{"compound": "zinc-blende ZnSe", "system": "Zn vacancy, charge -2", "method": "DFT-HSE06", "remark": "a lower structure may have been missed; this charge state may not be the stable one", "vacancy–Se distance (4 nearest Se atoms) [Å]": 2.35}
{"compound": "amorphous Ta2O5 between TiN(001) electrodes", "system": "Ta atom (bonded to 6 O at 1.81 to 2.24 Å; 3.1 Å into the amorphous Ta2O5 from the electrode's outer plane) in a stack", "method": "LAK ΔSCF on r2SCAN geometries", "remark": "atoms' shifts narrowly missed their lab check; one small model of the interface; a final state screened by an electron from the metal, up to 1 eV under the poorly screened one; the oxide's binding energies are probably too high", "Fermi-referenced Ta 4f binding energy of the solid minus the vacuum-referenced value for TaF5 gas [eV]": -9.88}
{"compound": "N2H4* → 2 NH2* on C6H6-precovered Mo(110) (1.7 C6H6/nm²)", "system": "1.75 nm² cell", "method": "rev-vdW-DF2", "remark": "this method missed its lab check on clean surfaces' barriers; the clean surface's cell may differ in width", "ΔΔE_TS (covered − clean, each vs. gas phase) [eV]": 0.28}
{"compound": "indium phosphide", "space_group": "F-43m", "system": "Ge substituting for In at the P core of the full 60° dislocation, Burgers vector 1/2⟨110⟩, line along ⟨110⟩, glide plane (111), core structure: glide set, with a 5/7 ring and a single period, one defect per 16.7 Å of line", "method": "HSE06 on r2SCAN geometries", "remark": "the same calculation in r2SCAN missed its lab check in Si; includes the potential of a charged line, which depends on the cell", "defect–dislocation binding energy for q = +1, positive for attraction [eV]": 0.75}
{"compound": "monoclinic hafnium oxide", "system": "nitrogen at an interstitial site paired with a zirconium atom occupying a hafnium lattice site, charge +3, atom: O with 1 N at 1.44 Å and 3 Hf at 2.24 to 2.60 Å, 1.4 Å from the defect", "method": "PBEsol ΔSCF on r2SCAN geometries", "remark": "such values missed their lab check", "oxygen 1s core-electron binding energy minus its value at the same site in the defect-free lattice [eV]": 2.34, "O 1s core-level shift with respect to the site-averaged pristine bulk value [eV]": 2.58}
{"compound": "Si3N4 film on the Si(111) substrate", "system": "Si atom (bonded to 2 N at 1.76 to 1.79 Å and 2 Si at 2.32 to 2.52 Å; 1.1 Å from the defect's centre; 2.4 Å into the amorphous Si3N4 from the interface) at an N vacancy (charge -1; 2.2 Å into the amorphous Si3N4 from the interface) in a stack", "method": "HSE06 ΔSCF", "remark": "atoms' shifts narrowly missed their lab check; one small model of the interface; the frozen core made Si's shifts 12% too large in test molecules; includes this model's interface dipole", "Si 2p binding energy minus its mean over interior atoms of the silicon without the defect [eV]": 1.20}
{"compound": "monoclinic ZrO2", "space_group": "P21/c", "system": "Sr on Zr's site next to interstitial H, in its lowest form at each charge", "method": "DFT-r2SCAN", "remark": "not checked against measurements", "relaxation volume in charge state -1 with the Fermi level at the valence band maximum [Å³]": 17.9, "relaxation volume for q = -1, EF at the CBM [Å³]": 17.8, "rate of change of the formation energy with equibiaxial tensile strain in (001), charge -1, Fermi level at the top of the valence band [meV/%]": -296, "linear coefficient of E_f(ε) for uniaxial stress in the [100] direction, ε > 0 in tension, charge state -1, εF at the VBM [meV/%]": -153}
{"compound": "diamond (carbon)", "system": "substitutional sulfur atom, net spin 1 μB at charge +1 and 0 μB at charge 0", "method": "DFT-HSE06", "remark": "such values missed their lab check", "emission linewidth at 0 K for hole capture by the 0 charge state [eV]": 0.37}